Task: estimate the r²SCAN+rVV10 result for Ni1 O3 Pd1 (R-3, #148).
Answer: density 7.01 g cm⁻³, energy relative to competing phases -3 meV per atom and cohesive energy 4.43 eV per atom